Simulation summary

compound  system  method  remark  one-third of the trace of the ¹⁷O hyperfine tensor [MHz]  smallest-magnitude principal value of the ¹⁷O hyperfine tensor [MHz]  ¹⁷O hyperfine tensor eigenvalue of second-largest magnitude [MHz]  oxygen-17 principal hyperfine parameter A of largest magnitude [MHz]
a-In–Ga–Zn–O with cation ratio In:Ga:Zn = 1:2:1  O atom (neighbours Ga at 1.83 Å (which has 4 O), Ga at 1.90 Å (3 O), In at 2.22 Å (6 O); 3.27 Å from the defect) at an O vacancy holding one H (charge 0; as H on metal; the missing O was bonded to 1 In, 1 Ga and 1 Zn; nearest metals Ga at 1.8 Å, Zn at 2.2 Å, In at 2.5 Å, Zn at 3.2 Å and Ga at 3.2 Å)  HSE06 on r2SCAN geometries  not checked against measurements; a learned potential made the glass; this form is never the stable one in HSE06  -93.0  -82.0  -82.0  -114